Simulation summary

compound  symmetry  system  theory  remark  result  experiment
adsorbate-free Cu2O(111)  -  ordered monolayer of the thiol C6H6S (R-SH → RS* + H*, R = phenyl, H* on a surface anion), molecular coverage 4.84 nm⁻², 3 per periodic cell  rev-vdW-DF2  this kind of calculation missed its lab check; such tilts were far too large; a non-stoichiometric surface may be more stable; the molecules pull a cation off the surface, and may etch it  mean tilt of the tails from the surface normal 30.7 degrees  -
hydroxylated monoclinic HfO2(-111), with 2.3 terminal OH and 2.3 bridging OH per nm²  -  surface Hf atom (bonded to 6 O, and to O of the adsorbate; 1.6 Å below the adsorbate-free surface's top heavy atom; one of 2 alike) beside the adsorbed product of the step O-H* + Hf(OMe)4 → O-Hf(OMe)3* + MeOH, coverage 0.76 per nm²  r2SCAN ΔSCF on r2SCAN+rVV10 geometries  its lab check passed, but had no case like this; the product may have lower forms; less sure for a transition metal in a compound  core-level Hf 4f7/2 binding-energy shift (relative to the substrate's own line) 0.17 eV; initial-state part of the Hf 4f7/2 shift (relative to the substrate's own line) 0.04 eV; final-state (screening) part of the Hf 4f7/2 shift (relative to the substrate's own line) 0.13 eV  -
atomic Si adsorbed on Si-terminated tetragonal MoSi2(112) precovered with 7.3 Si per nm²  -  surface cell area 1.24 nm²  r2SCAN+rVV10//rev-vdW-DF2  the same calculation in rev-vdW-DF2 missed its lab check on clean surfaces; the surface itself rearranges; the layer rearranges into a lower form than its reference; the search may have missed a lower arrangement of the layer  formation energy (against SiH4(g) and H2(g)) 0.32 eV; change in adsorption energy from the clean surface (positive if weaker) 0.40 eV  -
reaction CoCp2(g) + 47/14 Al(CH3)3(g) → CoAl(s) + 33/14 Al(CH3)2Cp(g) + 25/7 CH4(g)  -  -  optB88-vdW//rev-vdW-DF2  this method missed its lab check, putting depositions too far uphill  electronic reaction energy -3.57 eV; reaction free energy with each gas at 1 bar (200 °C) -3.74 eV; reaction free energy with each gas at 1 bar (300 °C) -3.80 eV; reaction free energy with each gas at 1 bar (400 °C) -3.85 eV  -
dissociative electron attachment to gas-phase MoCl(NH2) yielding Mo(NH2)⁻ + Cl  -  -  CCSD(T)//ωB97X-D3(BJ)  not checked against measurements  thermochemical threshold energy at 0 K 3.78 eV  -
H transfer from adsorbed SiHF to the Si/Ti-terminated C54-TiSi2(131) surface (unit cell with a < b < c) to give SiF* and H*  -  -  RPBE//rev-vdW-DF2  -  activation barrier from the adsorbed reactant 0.40 eV  -
bare Si(100), with buckled dimers (p(2×2))  -  surface Si atom (bonded to 3 Si, and to Zr of the adsorbate; 0.2 Å below the adsorbate-free surface's top heavy atom; one of 2 alike) beside intact adsorbed ZrCl4, coverage 0.85 per nm²  PBEsol ΔSCF on r2SCAN+rVV10 geometries  its lab check passed, but had no case like this; partly dissociated, with a bond stretched by over 18%; at best metastable, as a reacted form is lower  core-level Si 2p3/2 binding energy (from the vacuum level of the adsorbate-free surface, calibrated to one measured line) 103.71 eV; core-level Si 2p3/2 binding-energy shift (relative to the substrate's own line) -0.63 eV  -
the reaction MoO2(CH3)Cl* → MoO2Cl* + CH3* on Mo(111)  -  -  RPBE//rev-vdW-DF2  -  activation barrier from the adsorbed reactant 0.02 eV  -
H3O⁺-promoted hydrolysis of the Si–N bond of the Si3N4 model cluster Si(NHSiH3)F2-NHSiH3 in water  -  plus 3 explicit H2O, etchant conc. 1 M, proceeding associatively  PBE0-D3(BJ)/SMD//B3LYP-D4  this method missed its lab check; ωB97M-V's Si-N barriers are far below those from measured etch rates  Gibbs energy barrier at 25 °C (largest rise from the reactants or any minimum reached first) 58.6 kJ/mol; log10 of the Eyring rate per bond in s⁻¹ (25 °C, 1 mol/L of etchant) 2.5  -
thermal ALD of Ir on Ir(111) using Ir(acac)(CO)2 and H2O  -  doses: 10 Pa for 2 s then 100 Pa for 10 s, with 5 s purges, acac: acetylacetonate  a mean-field microkinetic model on r2SCAN+rVV10//rev-vdW-DF2 (worse than guessing on published processes)  this model missed its lab check; the model has no sink for the precursor's carbon, so any that stays limits growth; no sign that the precursor is stable  highest temperature of the ALD window (scanned from 50 to 400 °C) 350 °C  -
Ta guest atoms at the symmetric (10-12)[1-210] tilt boundary of hcp Ru  -  substituted for Ru, areal solute concentration 5.84 atoms/nm²  LAK + Landauer transport  the same calculation in r2SCAN missed its lab check on pure metals' clean boundaries; may not be converged  specific resistance added to the clean boundary's 0.081 fΩ m²; specific resistance 0.631 fΩ m²; mean electron reflection probability 52.4 %; Landauer conductance per area 0.8312 ×10¹⁵ S/m²  -
Mg in place of Ti paired with a vacancy of O at the head-to-tail 90° domain wall on (101) in tetragonal PbTiO3  -  charge 0, defect at (0.5, 0.5, 0.5) and (0.5, 0.5, 0) of the non-polar parent's cell, one defect per 89 Å² of wall  r2SCAN on r2SCAN+rVV10 geometries  not checked against measurements; a lower bound  highest overall climb for the wall to pass the defect (easier direction) 0.387 eV; highest overall climb for the wall to pass the defect (harder direction) 0.492 eV; barrier for the same area of wall without the defect 0.047 eV  -
Al3Ti  I4/mmm, no. 139  platinum diffusion via vacancies, Al-site substitutional–vacancy pair, vacancy also on the Al site  RPBE on r2SCAN geometries  not checked against measurements; the host rearranges differently round the pair and the lone vacancy  solute-vacancy binding energy (positive if they attract) 0.37 eV  -
Al(CH3)3* + IrCl(CO)3* → Al(CH3)3Cl* + Ir(CO)3* on IrAl(110) (Al/Ir termination)  -  -  RPBE//rev-vdW-DF2  this method puts whole depositions too far uphill; a bond is so stretched that an adsorbate may be little more than its pieces  reaction energy (each species adsorbed separately) -0.21 eV  -
dissociative electron attachment to gas-phase GeOF yielding GeF⁻ + O  -  -  B2GP-PLYP-D3(BJ)//ωB97X-D3(BJ)  not checked against measurements  thermochemical threshold energy at 0 K 2.90 eV  -
OH-terminated amorphous SiO2 (4.1 OH nm⁻²)  -  band of the twist of CH2 bonded to C and N (2 modes per cell) at the reacting site after the step O-H* + O-Hf(NEtMe)3* → (O)2Hf(NEtMe)2* + HNEtMe (earlier: Hf(NEtMe)4 binds at O-H and loses NEtMe as HNEtMe), cell area 1.5 nm²  rev-vdW-DF2  such values missed their lab check in r2SCAN+rVV10; one small patch, and a learned potential made the glass; the product may have lower forms  harmonic wavenumber (intensity-weighted mean) 1292 cm-1  -
dimer opening by OH⁻ in water at the Si-Si bond of Si(OH)-Si (silicon cluster model: Si9 cage from Si(100), H-terminated)  -  3 additional explicit water molecules, 1 M etchant, direct pathway without adduct formation  PBE0-D3(BJ)/SMD//B3LYP-D4  this method missed its lab check; a lower path may exist  Gibbs energy barrier at 25 °C (largest rise from the reactants or any minimum reached first) 71.8 kJ/mol; log10 of the Eyring rate per bond in s⁻¹ (25 °C, 1 mol/L of etchant) 0.2  -
In2O3 in the amorphous state  -  O atom (bonded to 3 In; 2.83 Å from the defect) at an O vacancy holding one H (charge -1; as H on metal; the missing O was bonded to 3 In; nearest metals In at 2.1 Å, In at 2.4 Å, In at 2.5 Å, In at 3.2 Å and In at 3.6 Å)  HSE06 on r2SCAN geometries  such values missed their lab check; a learned potential made the glass; it may ionize in a larger cell; metals trap two of the electrons, and in HSE06 such forms are almost never as stable as charge +1; includes a lasting rearrangement of the glass  quadrupole coupling C_Q of ¹⁷O 4.60 MHz  -
amorphous In-Ga-Zn oxide (In:Ga:Zn = 2:1:1)  -  O atom (bonded to 1 In and 3 Zn at 1.98 to 2.12 Å), defect-free, quenched sample 6  r2SCAN  such values missed their lab check; a learned potential made the glass  quadrupole coupling C_Q of ¹⁷O -1.85 MHz; field-gradient asymmetry η 0.87  -
gas-phase reaction YCp3(NHMe2) → YCp3 + HNMe2  -  -  a collision-limit estimate on CCSD(T)//PBE0-D3(BJ)  not checked against measurements  log10 of an upper bound on the high-pressure rate constant in s⁻¹ (200 °C) 9.6; log10 of an upper bound on the high-pressure rate constant in s⁻¹ (300 °C) 11.1; log10 of an upper bound on the high-pressure rate constant in s⁻¹ (400 °C) 12.1  -
the aqueous reaction CH3COOH + Ta(O)(OH)2(OTa(O)(OH)2) → Ta(O)(OH)2(OC(O)(CH3)) + Ta(O)(OH)3  -  undissociated molecules at 1 mol/L in pure water, no explicit solvent  DLPNO-CCSD(T)/CBS//B3LYP-D4 plus ωB97M-V/SMD solvation  checked against only a few measurements  Gibbs energy of reaction at 25 °C 31.2 kJ/mol  -
amorphous InGaZnO_x (In/Ga/Zn molar ratio 2/3/1)  -  In atom (bonded to 6 O; 2.12 Å from the defect) at an O vacancy (charge +2; the missing O was bonded to 1 In and 2 Ga; nearest metals In at 2.1 Å, Ga at 2.3 Å, Ga at 2.5 Å, Ga at 2.6 Å and Ga at 3.5 Å)  LAK on r2SCAN geometries  such values missed their lab check, which had only other elements; a learned potential made the glass  quadrupole coupling C_Q of ¹¹⁵In 346 MHz  -
aqueous-phase reaction between HF and SiHF(OH)2 forming SiF2(OH)2 and H2  -  non-ionized species at 1 mol·L⁻¹ in pure water, solvent not modeled explicitly  PBE0-D3(BJ)/SMD//B3LYP-D4  checked against only a few measurements; the continuum hydrates HF too weakly  Gibbs energy of reaction at 25 °C -108.1 kJ/mol  -
MoC  P-6m2  -  RPBE on rescaled r2SCAN geometries  -  formation energy -0.2 eV/atom  formation enthalpy = -8.4 kJ/mol (simple hexagonal, 298 K)
SiH2CH2CHCH2* dissociation to CH2CHCH2* + SiH2* on NiSi2(111)-Si  -  -  optB88-vdW//rev-vdW-DF2  not checked against measurements  reaction energy (each species adsorbed separately) 0.34 eV  -
the gas-phase reaction InHEt2 → InHEt + Et  -  -  a collision-limit estimate on r2SCAN-D4//PBE0-D3(BJ)  not checked against measurements  log10 of an upper bound on the high-pressure rate constant in s⁻¹ (200 °C) -3.9; log10 of an upper bound on the high-pressure rate constant in s⁻¹ (300 °C) 0.3; log10 of an upper bound on the high-pressure rate constant in s⁻¹ (400 °C) 3.2  -
OH_ads → H_ads + O_ads on O-precovered Rh(111), with 11.9 × 10^14 O atoms/cm² already on the surface  -  surface cell area 1.01 nm²  harmonic transition-state theory on RPBE//rev-vdW-DF2  -  log10 of the forward rate constant in s⁻¹ (200 °C) -2.4; log10 of the forward rate constant in s⁻¹ (300 °C) 0.3; log10 of the forward rate constant in s⁻¹ (400 °C) 2.2; log10 of the backward rate constant in s⁻¹ (300 °C, per site at unit coverages) 5.3  -
the gas-phase reaction AlH2(tBu) → AlH2 + tBu  -  -  a collision-limit estimate on r2SCAN-D4//PBE0-D3(BJ)  not checked against measurements  log10 of an upper bound on the high-pressure rate constant in s⁻¹ (200 °C) -9.1; log10 of an upper bound on the high-pressure rate constant in s⁻¹ (300 °C) -4.3; log10 of an upper bound on the high-pressure rate constant in s⁻¹ (400 °C) -0.9  -
short-circuited Pt/PbTiO3/Pt heterostructure (tetragonal P4mm film, all layers (001)-oriented)  -  17 cation planes thick, ending in TiO2, at -3% biaxial strain, fcc Pt strained to fit the film, abrupt single-domain model, at the interface that the polarization points toward  r2SCAN+rVV10  not checked against measurements  areal density of contacts from the film's Ti to the electrode's Pt 28.3 per nm²; shortest length of contacts from the film's Ti to the electrode's Pt 2.89 Å; mean length of contacts from the film's Ti to the electrode's Pt 2.89 Å  -
InMe3 adsorbed on fluorinated monoclinic ZrO2(-111), with 18.0 F per nm²  -  not dissociated, surface concentration 0.75E14 cm-2  rev-vdW-DF2//r2SCAN+rVV10  not checked against measurements; partly dissociated, with a bond stretched by over 18%; the surface is metastable, as it has a lower form; at best metastable, as a reacted form is lower in r2SCAN+rVV10; a bond of the surface opens  adsorption energy (negative if bound) -0.60 eV  -
atomic fluorine adsorbed on Si-terminated TaSi2(10-12)  -  -  optB88-vdW//rev-vdW-DF2  the same calculation in rev-vdW-DF2 missed its lab check  adsorption energy (negative if bound) -5.09 eV; formation energy (against HF(g) and H2(g)) -1.29 eV  -
P21/c Hf0.5Zr0.5O2 with 3.12% of the cations replaced by In and 3.12% by Ta  -  zero stress, one Hf15Zr15InTaO64 special quasirandom structure (SQS)  LDA  not checked against measurements  energy relative to the polar Pca21 phase -41.2 meV per formula unit  -